Computed values

## Sc5CuSe8 [F-43m], calculated at 300 K
r2SCAN results
median mean free path of heat carriers: 67 nm
median phonon group velocity (heat-carrying modes): 2.1 km s⁻¹
κ-weighted median phonon relaxation time: 26 ps